Calculated properties

## SiO<sub>2</sub>(101) (α-cristobalite, 4.9 single silanols/nm²), band of the O-H stretch of weakly hydrogen-bonded OH bonded to Si (the lower in wavenumber of 2 such; one mode per cell) at the reacting site before the step O-H* + Ir(MeCp)(chd) → O-Ir(chd)* + MeCpH (chd = 1,3-cyclohexadiene), supercell cross-section 1.6 nm²
rev-vdW-DF2 results
remark: such values missed their lab check in r2SCAN+rVV10
harmonic vibrational wavenumber ν̃: 3540 cm⁻¹

## bare monoclinic HfO2(001), F atom (in ClF; bonded to Cl) of reacted ClF3 (split into ClF (on O) and 2 × F (on Hf)), coverage 0.95 per nm²
HSE06 ΔSCF on r2SCAN+rVV10 geometries results
remark: not checked against measurements; the surface is metastable, as it has a lower form; other products may be lower; less sure, as electrons probably drifted into a level that the hole pulls down
F 1s CLS relative to gas-phase ClF<sub>3</sub> (F bonded to Cl, averaged over 3 atoms): -3.23 eV

## Mg_3 on clean Si(100)-p(2×2) with buckled dimers, no reaction with the surface
r2SCAN+rVV10 results
remark: this method missed its lab check; the heaped form may be barely stable, or a saddle
energy of the non-flat (heaped or upright) geometry referenced to the flat-lying geometry: 1.46 eV

## monoclinic zirconia, complex formed by a Cl-on-O substitution and a Ge-on-Zr substitution (ClO–GeZr), charge 0, spin 1/2, on the O site with 3 Zr at a mean 2.09 Å, about C1 symmetry, nucleus: Zr with 6 O at 2.05 to 2.24 Å and 1 Cl at 2.44 Å, 4.57 Å from the atom with the most spin
r2SCAN on HSE06 geometries results
remark: this charge is never the stable one; the isotropic part is numerically unsure by about 3 MHz; the isotropic part lacks core polarization; in a test radical the isotropic part was over 25% off the all-electron value
a<sub>iso</sub>(⁹¹Zr): -8.91 MHz

## H-modified Mo(110) (28.6 H nm⁻² added to the bare surface), recoil ejection of MoH2 from the surface, kick along the outward normal to the group MoH2 as a whole, which has 6 Mo-Mo and 5 Mo-H bonds to the surface and whose Mo lies 1.59 Å below the highest atom, 0.84 nm² cell at 0 K, one trajectory after a recoil of 6.639 eV, the departing fragment being the kicked atoms with any ligands that hung on them, less any that have broken away
r2SCAN molecular dynamics results
KE_⊥ of the departing fragment at 16.19 fs: 5.59 eV
KE_⊥ of the departing fragment at 31.59 fs: 4.30 eV
KE_⊥ of the departing fragment at 49.19 fs: 2.86 eV
KE_⊥ of the departing fragment at 73.39 fs: 1.72 eV
KE_⊥ of the departing fragment at 104.42 fs: 0.95 eV
KE_⊥ of the departing fragment at 145.54 fs: 0.64 eV

## gaseous CoH, name: cobalt monohydride
binary-encounter-Bethe (BEB) theory on Hartree-Fock orbitals with an ωB97M-V threshold results
remark: not checked against measurements; Hartree-Fock's electronic state differs from DFT's, so it's rougher
electron-impact ionisation rate coefficient for Maxwellian electrons at kT = 2 eV: 5.5e-16 m³/s
electron-impact ionisation rate coefficient for Maxwellian electrons at kT = 3 eV: 2.8e-15 m³/s
electron-impact ionisation rate coefficient for Maxwellian electrons at kT = 5 eV: 1.2e-14 m³/s
electron-impact ionisation rate coefficient for Maxwellian electrons at kT = 10 eV: 4.4e-14 m³/s

## the reaction Ir(CH2CHCH2)3* → Ir(CH2CHCH2)2(CH2CHCH)* + H* on Ir(111) precovered with 5.6 CO per nm², 1.61 nm² cell
r2SCAN+rVV10//rev-vdW-DF2 results
remark: the same calculation in rev-vdW-DF2 missed its lab check on clean surfaces' barriers; the barrier may be too high, as the path starts above the reactants' lowest state; the clean surface was searched harder than the layer; it binds differently on the clean surface
TS energy shift, covered minus clean surface, gas-referenced: 0.67 eV